Simulation summary

crystal	symmetry	method	remark	ΔH_f [eV per atom]	experimental value
rhombohedral Y4GaN5	R-3m	PBE	-	-1.32	-
orthorhombic Hf2N2O	Cmc2_1	PBE+rVV10L	-	-2.07	-
rhombohedral PbSiCSn	R3m	PBE+rVV10L	doubtful: it includes the strain energy of another functional's geometry	0.19	-
SnSiWO6	R3	rev-vdW-DF2	-	-2.08	-
monoclinic In3AlN4	Pm	SevenNet-0 (machine-learned potential)	-	-0.27	-
CsPbBr3	I4/mcm	PBE+D3(BJ)	doubtful: it includes the strain energy of another functional's geometry	-1.52	-
HfTa5C6	P-3m1	PBE	-	-0.73	-
orthorhombic SrYIr4C4	F222	revPBE	-	0.06	-
cubic Mo6AlPt	Pm-3	r2SCAN	doubtful: it includes the strain energy of another functional's geometry	-0.19	-
cubic LiAg2Sn	Pm-3m	PBE+D3	doubtful: it includes the strain energy of another functional's geometry	-0.15	-
Fe4Se3Te	Pmm2	PBEsol	-	-0.08	-
trigonal W2SSe3	P3m1	PBE	doubtful: it includes the strain energy of another functional's geometry	-0.60	-
rhombohedral ZnGeN2 (zinc germanium nitride)	R3m	LDA	-	-0.44	-
monoclinic LiNbSe3	C2/m	PBE	doubtful: it includes the strain energy of another functional's geometry	-0.80	-
Ni2CuAl3	P4mm	MACE-MPA-0 (machine-learned potential)	-	-0.42	-
monoclinic Li3Cr3VO8	C2/m	PBE+U	-	-2.40	-
monoclinic InGa2Al3P6	Pm	MACE-MPA-0 (machine-learned potential)	-	-0.48	-
tetragonal KCuO	I4/mmm	RPBE	doubtful: it includes the strain energy of another functional's geometry	-0.96	-
Li2SnWSe6	R3	PET-OMat-S (machine-learned potential)	-	-0.52	-
tetragonal Hf3Nb3CN5	P4mm	AM05	doubtful: it includes the strain energy of another functional's geometry	-1.53	-
orthorhombic Cs2Pb2Br3I3	Pmm2	r2SCAN	doubtful: it includes the strain energy of another functional's geometry	-1.44	-
Na2CO3	C2/m	PBE+D3	-	-1.86	formation enthalpy = -1130.7 kJ/mol (298.15 K)
rhombohedral Ca2Zn3Se2Te3	R3m	PET-OMAD-S (machine-learned potential)	-	-0.84	-
NaRhGe3	I4mm	LAK	doubtful: it includes the strain energy of another functional's geometry	-0.14	-
Mo4S3Se5	P3m1	rev-vdW-DF2	-	-0.78	-
tetragonal NiCu2Ru	P4/mmm	WC	-	0.32	-
trigonal LaYAl2O6	P-3m1	r2SCAN	-	-3.41	-
trigonal VW3S4Se4	P3m1	PBE+D3(BJ)	-	-0.77	-
hexagonal Si3P4	P6_3/m	revPBE+D3(BJ)	doubtful: it includes the strain energy of another functional's geometry	0.15	-
SrMg2Pb	P4/mmm	PBEsol	-	-0.12	-
orthorhombic NbWO5	Amm2	r2SCAN	doubtful: it includes the strain energy of another functional's geometry	-2.54	-
cubic Hg3Sb2	Pn-3m	PBE+D4	doubtful: it includes the strain energy of another functional's geometry	0.29	-